MN12-L gives AgMg4Pt2 [R-3m, No. 166] (-2.4% biaxial strain in the (0001) plane, other dimensions held) a theoretical band gap of 0.00 eV.